compound & symmetry & system & method & remark & result \\
\hline
amorphous SiO2 of ordinary density, built by bond switching & - & reaction Si-O + HCl → Si-Cl + H-O of one molecule with one Si-O bond, at one 1.62 Å bond picked as typical, with the attacked Si bonded to 4 O, and the leaving O to 2 Si at an angle of 156° to the bond & r2SCAN+rVV10 & this method missed its lab check on reaction energies; the glass is a bond-switching model; the attacked bond doesn't fully break & ΔE$_{rxn}$ (vs. free molecule + empty glass, negative = favourable) 1.23 eV \\
reaction of adsorbed N$_{2}$H$_{4}$ with adsorbed Cl to give adsorbed NH$_{2}$NH and adsorbed HCl on Ru(0001) pre-covered with 5.9 Cl atoms per nm² & - & 1.02 nm² cell & r2SCAN+rVV10//rev-vdW-DF2 & not checked against measurements & ΔE of reaction with adsorbates at infinite separation 1.05 eV \\
alpha-alumina & #167 & pair made of a Mg atom occupying an Al lattice site and a N atom occupying an O lattice site, charge +3, spin 1/2, about C1 symmetry & PBEsol on HSE06 geometries & - & net unpaired spin on all aluminum atoms combined 0.04 electrons; net unpaired spin on all magnesium atoms combined 0.01 electrons; net unpaired spin on all nitrogen atoms combined 0.58 electrons; net unpaired spin on all oxygen atoms combined 0.38 electrons \\
amorphous In-Zn mixed oxide with a molar In-to-Zn ratio of 1:3 & - & Zn atom (neighbours O at 1.91, 2.00, 2.07 and 2.41 Å; H at 1.65 Å; nearest metal Zn at 2.86 Å; 1.65 Å from the defect) at an O vacancy with one H 3.7 Å away (charge -1; as H on metal; the missing O was bonded to 4 Zn; the metals nearest to the vacant site are Zn at 1.3 Å, Zn at 1.7 Å, Zn at 1.7 Å, Zn at 2.8 Å and In at 3.3 Å) & HSE06 on r2SCAN geometries & such values missed their lab check; a learned potential made the glass; it may ionize in a larger cell; metals trap two of the electrons, and in HSE06 such forms are almost never as stable as charge +1; includes a lasting rearrangement of the glass & ⁶⁷Zn quadrupolar coupling constant C_Q 18.9 MHz; η (EFG) 0.56 \\
hydrogen at the coincidence interface joining Mo(110) to a graphene bilayer & - & one solute atom per 1.12 nm², matched at 16:22 surface cells, rotated by 6.2°, graphene strained by -0.1% and -2.6% & rev-vdW-DF2 & the same calculation in r2SCAN missed its lab check; an idealized interface, with no sites tried inside the graphene & Rice-Wang strengthening potency per solute atom for solute remaining on graphene after fracture (negative for an embrittler) 1.60 eV \\
an O vacancy with added H near the interface of amorphous La2O3 on amorphous SiO2 & - & 6.0 Å into the amorphous SiO2 from interface 1 & r²SCAN & one site in one model; this method missed its lab check & Si–H separation at charge state +1 1.463 Å; harmonic Si-H bond-stretching frequency, q = +1 2324 cm⁻¹; anharmonic Si-H stretch vibration wavenumber, q = +1 2260 cm⁻¹; harmonic Si-D stretch wavenumber at charge state +1 1672 cm⁻¹; anharmonic stretch wavenumber of the Si-D bond, charge +1 1639 cm⁻¹ \\
H-Si(110) surface with each top Si atom singly terminated & - & etch step (*Si)(*SiH)2Si• + IF5(g) → (*Si)(*SiH)2SiF + IF4(g) (the dangling bond taking F from IF5), 1.25 nm² cell & r2SCAN+rVV10 & not checked against measurements & reactant adsorption energy (negative if bound) -0.43 eV; reaction energy ΔE$_{r}$ (free reactants → free products) -1.69 eV \\
hydroxylated m-HfO$_{2}$(001) slab with 7.6 bridge-bonded OH per nm² of surface & - & C atom (in C11H24HfN3; bonded to 3 H and N; C-N 1.47 Å; one of 2 alike) of reacted HfCp(NMe2)3 (turned into C11H24HfN3 (with H from the slab, on Hf and O)), coverage 0.95 per nm² & PBEsol ΔSCF on r2SCAN+rVV10 geometries & its lab check passed, but had no case like this; other products may be lower & C 1s binding energy (referenced to the vacuum level of the adsorbate-free surface, calibrated to one measured line) 290.28 eV \\
cubic boron nitride & - & As atom occupying a B lattice site, charge +2 & HSE06 (partly with r2SCAN force constants) + T-matrix & not checked against measurements; the defect's scattering is probably a little low; a charged defect's resonance can depend on the cell's size; from a small supercell, whose images affect the defect strongly & lowest resonance frequency in phonon scattering from the phase shifts, including broad resonances 8.3 THz \\
reaction Ti(N(CH3)2)2Cl2* + SiH3* → Ti(N(CH3)2)2Cl* + SiH3Cl* on Si/Ti-terminated Ti5Si3(0001) & - & - & r2SCAN+rVV10//rev-vdW-DF2 & the same calculation in rev-vdW-DF2 missed its lab check; run without spin, with rev-vdW-DF2's change with spin added; the program warned about an electronic state; the barrier may be too low, as DFT didn't follow the whole path; the barrier may be far too high, as the path may not begin at the reactant's lowest pose & activation barrier from reactants adsorbed at infinite separation 1.05 eV \\
amorphous In-Ga mixed oxide with a molar In-to-Ga ratio of 2:1 & - & In atom (bonded to 6 O; to 4 O without the defect; 2.80 Å from the defect) at interstitial H (charge +1; as a hydroxyl; nearest metals In at 2.6 Å, In at 2.8 Å, In at 2.8 Å, Ga at 3.3 Å and In at 3.6 Å) & r²SCAN & not checked against measurements; a learned potential made the glass; without the cell's charged background, about 0.2 eV higher per unit of positive charge; with the core hole its sign may differ & initial-state contribution to the In 1s binding energy shift from the average over In atoms in the defect-free film -0.06 eV; In 1s BE shift (initial state only, same atom, defective minus pristine) -0.14 eV \\
borosilicate glass (BSG) with 4 B atoms per 15 Si atoms (Si$_{30}$B$_{8}$O$_{72}$ cell) & - & reaction B-O + H2 → B-H + H-O of one molecule with one B-O bond, at one 1.37 Å bond picked for a low transition state, with the attacked B bonded to 3 O, and the leaving O to 1 B and 1 Si at an angle of 125° to the bond & rev-vdW-DF2 on r2SCAN+rVV10 geometries & the same calculation in r2SCAN+rVV10 missed its lab check on reaction energies; the glass is a bond-switching model; the attacked bond doesn't fully break & ΔE$_{rxn}$ (vs. free molecule + empty glass, negative = favourable) 0.88 eV \\
cubic copper & #225 & Al-Co complex formed by replacing two Cu atoms with one Al and one Co, 108-site supercell, 3.57 Å apart, on lattice sites 3.57 Å apart, sharing 4 host neighbours & r²SCAN & - & change in relaxation volume upon pair formation -0.1 Å3; maximum host-atom displacement 0.02 Å; net Bader charge of aluminum 1.76 e; minimum Al-Cu distance 2.54 Å; off-centre shift of aluminum relative to its lattice site 0.00 Å; net Bader charge of cobalt 0.20 e \\
amorphous Ga-Zn oxide (Ga:Zn = 2:1) & - & Ga atom (bonded to 4 O at 1.81 to 1.88 Å), defect-free, quenched sample 7 & LAK on r2SCAN geometries & such values missed their lab check; a learned potential made the glass & NQCC C_Q for Ga-71 8.0 MHz \\
wurtzite-type GaN with magnesium substituted on 12.5% and tin on 12.5% of the cation sites & - & stress-free, one quasi-random Ga36Mg6Sn6N48 cell, lowest unconstrained path found for polarization reversal in 48 formula units & r2SCAN+rVV10 & not checked against measurements & transition-state energy for polarization switching, relative to the initial polar state 100.0 meV per formula unit \\
reaction Ni(acac)2* → Ni(CH3C(O)CC(CH3)O)(acac)* + H* on Al/Ni-terminated NiAl(110) precovered with 3.0 C2H5 per nm² & - & 1.64 nm² cell, acac: acetylacetonate & harmonic transition-state theory on r2SCAN+rVV10//rev-vdW-DF2 & the same calculation in rev-vdW-DF2 missed its lab check on clean surfaces' barriers; any barrier to entering the layer is left out; may be too fast, as any rise to the separated fragments isn't counted & log10 of the reactive sticking probability at 300 °C, assuming no blocking by the layer -6.0 \\
K interstitial in a-HfO$_{2}$ & - & charge +1, mean over cells & r²SCAN & not checked against measurements; a learned potential made the glass; a lower path may be missing; may be too low, as a lower state was found & barrier to diffuse 10 Å from its lowest-energy site 4.44 eV \\
interstitial H near the interface of amorphous Al2O3 on bixbyite In2O3(001) & - & 7.3 Å into the bixbyite In2O3 from interface 1, bonded to 1 O at charge +1, bonded to 2 In at charge -1 & HSE & one site in one model; one charge is only metastable; its depth differs with its charge; this method missed its lab check; includes rebonding & ΔQ between the relaxed geometries of charge states +1 and -1 9.0 amu^½ Å \\
amorphous In-Ga-Zn oxide (In:Ga:Zn = 2:3:1) & - & O atom (bonded to 1 In and 3 Ga; to 1 In and 2 Ga without the defect; 2.67 Å from the defect) at an O vacancy with one H 6.0 Å away (charge -1; as H on metal; the missing O was bonded to 1 In and 2 Ga; the metals nearest to the vacant site are In at 2.0 Å, Zn at 2.3 Å, Ga at 2.5 Å, Ga at 3.0 Å and In at 3.1 Å) & r²SCAN & not checked against measurements; a learned potential made the glass; it may ionize in a larger cell; metals trap two of the electrons, and in HSE06 such forms are almost never as stable as charge +1; without the cell's charged background, about 0.2 eV higher per unit of positive charge; with the core hole its sign may differ & initial-state contribution to the O 1s binding energy shift from the average over O atoms in the defect-free film 0.79 eV; O 1s BE shift (initial state only, same atom, defective minus pristine) 0.84 eV \\
reaction of the silicon oxynitride model cluster Si(NH$_{2}$)$_{2}$(OH)-OSiH$_{3}$ with H$_{3}$PO$_{4}$ and H$_{3}$O⁺ in water to break the Si–O bond & - & 3 further explicit waters, etchant at 1 mol/L, its parts already together, associative path & LC-ωPBE-D3(BJ)/SMD//B3LYP-D4 & this method missed its lab check & Gibbs energy of the eighth transition state relative to the separated reactants (Si-O breaks, 25 °C) -42.1 kJ/mol; Gibbs free energy of the product complex relative to the separated reactants at 25 °C -80.8 kJ/mol \\
W(s) formation from WO$_{2}$Cl$_{2}$(g) and 3 CH$_{3}$CH(CH$_{3}$)OH(g) with 3 CH$_{3}$C(CH$_{3}$)O(g), 2 HCl(g) and 2 H$_{2}$O(g) as by-products & - & - & rev-vdW-DF2 & this method missed its lab check, putting depositions too far uphill & electronic reaction energy ΔE$_{r}$ 2.99 eV; Gibbs reaction energy at 200 °C, all gases at 1 bar each 0.38 eV; Gibbs reaction energy at 300 °C, all gases at 1 bar each -0.09 eV; Gibbs reaction energy at 400 °C, all gases at 1 bar each -0.55 eV \\
baddeleyite (zirconia) & - & pair made of a C atom occupying an O lattice site and a La atom occupying a Zr lattice site, charge -1, on the O site with 4 Zr at 2.15 to 2.27 Å & r²SCAN & such values missed their lab check & O 1s binding energy shift relative to defect-free bulk in the initial-state approximation (single atom 3.2 Å from the defect centre) -0.58 eV; initial-state O 1s core-level binding-energy shift relative to the perfect crystal (single atom 3.3 Å from the defect center, lower value of the 2 inequivalent sites at that distance) -0.27 eV; O 1s BE shift vs. defect-free bulk in the initial-state approximation (single atom 3.3 Å from the defect centre, higher-valued of 2 environments at this distance) -0.16 eV; O 1s binding energy shift relative to defect-free bulk in the initial-state approximation (single atom 3.5 Å from the defect centre) -0.35 eV; O 1s binding energy shift relative to defect-free bulk in the initial-state approximation (single atom 3.6 Å from the defect centre) -0.42 eV \\
cubic carbon & #227 & pair made of a substitutional S impurity and a monovacancy, in its lowest form at each charge & DD-r2SCAN & - & relaxation volume at charge -1, Fermi level at the top of the valence band 2.8 Å3; charge-state -1 relaxation volume, Fermi level pinned to the conduction band edge 1.9 Å3; dE_f/dε_∥ ((001) biaxial strain, tension positive, charge state -1, E$_{F}$ = E$_{VBM}$) -146 meV/%; rate of change of the formation energy with uniaxial-stress tensile strain along [110], q = -1, Fermi energy at the valence band edge, lowest value over orientations -201 meV/%; max. dE_f/dε over orientations (uniaxial stress ∥ [110], tensile ε > 0, q = -1, E$_{F}$ = E$_{VBM}$) 57 meV/% \\
gaseous W(C2H4)(CO)5 & - & name: pentacarbonyl(ethylene)tungsten & ωB97M-V//ωB97X-D3(BJ) & not checked against measurements & adiabatic electron affinity (anion is a weakly bound complex of fragments) 0.62 eV; vertical detachment energy (VDE) of the anion as a loosely bound fragment complex 2.14 eV \\
S substituting for Co at the Σ9 (221)[1$\bar{1}$0] symmetric tilt grain boundary in fluorite CoSi$_{2}$ & - & one solute atom per 1.27 nm² & GGA-PBEsol & not checked against measurements & segregation energy at the most stable site, relative to a substitutional site in bulk CoSi$_{2}$ (negative = favorable segregation) 0.07 eV \\
hexagonal hafnium diboride & #191 & Rh atom occupying a Hf lattice site & r²SCAN & - & net Bader charge of rhodium -0.04 e; magnetic moment on the Rh atom 0 μB; trace of the relaxation volume tensor -0.9 Å3; minimum Rh-B distance 2.28 Å; minimum Rh-Hf distance 2.87 Å \\
Ge(100)-(2×1), with one H on each dimer atom & - & reaction Ge-H* + SiCl4 → Ge-Cl* + SiHCl3 (ligand's swap with surface hydrogen), 1.28 nm² cell & rev-vdW-DF2//r2SCAN+rVV10 & not checked against measurements & activation energy from the adsorbed state 1.31 eV; E$_{TS}$ relative to separated reactants 1.02 eV; activation energy of the reverse reaction starting from the adsorbed products 1.30 eV; maximum uphill energy along the full pathway through desorption, from any state to any later one 1.31 eV \\
cubic molybdenum & #229 & random distribution of Ti on the Mo sublattice, 6.0 per 100 lattice sites & GGA-PBEsol & - & root mean square deviation (RMSD) of atomic positions from the lattice sites 0.01 Å; greatest principal strain in any simulation cell with respect to the perfect crystal of equal volume, uncertain by ≤2 points 0.1 % \\
a-InGaZnO$_{4}$ with 6.9 surface OH sites per nm² & - & band of the torsion of OH bonded to Si (one mode per cell) at the reacting site after the step O-Si(SiCl3)Cl2* + H2O → O-Si(SiCl3)Cl(OH)* + HCl (earlier: Si2Cl6 binds at O-H and loses Cl as HCl; SiCl3 = trichlorosilyl), 1.2 nm² cell & rev-vdW-DF2 & not checked against measurements; one small patch, and a learned potential made the glass; the product may have lower forms & absolute IR intensity A per cell (E-field perpendicular to the surface) 2.1 km/mol \\
gaseous Cu(MeCp)2 & - & name: bis(methylcyclopentadienyl)copper & PBE0-D3(BJ)//ωB97X-D3(BJ) & not checked against measurements; a ground state's spin is unsure & adiabatic ionization energy 6.44 eV \\
breaking of the silicon–silicon bond in SiF$_{3}$-SiF$_{3}$ (a molecular model of silicon) by the OH⁻ ion in water & - & 3 further explicit waters, etchant at 1 mol/L, associative path & ωB97M-V/SMD//B3LYP-D4 & this method missed its lab check; the change with temperature is unreliable & Δ‡G at 80 °C (greatest increase from the reactants or any preceding local minimum) 45.6 kJ/mol; log10(k$_{Eyring}$/s⁻¹) per bond at 80 °C with 1 mol/L etchant 6.1 \\
gas-phase reaction H2O + SiCl(OSiH3)3 → HCl + Si(OH)(OSiH3)3 & - & second reactant: a molecular model of a chloride; surface modeled: silica & transition-state theory with Eckart tunneling on PW6B95-D3(BJ)//ωB97X-D3(BJ) & not checked against measurements & log10(k$_{∞}$/cm³ molecule⁻¹ s⁻¹) at 100 °C -24.6; log10(k$_{∞}$/cm³ molecule⁻¹ s⁻¹) at 200 °C -22.4; log10(k$_{∞}$/cm³ molecule⁻¹ s⁻¹) at 300 °C -20.9; log10(k$_{∞}$/cm³ molecule⁻¹ s⁻¹) at 400 °C -19.9 \\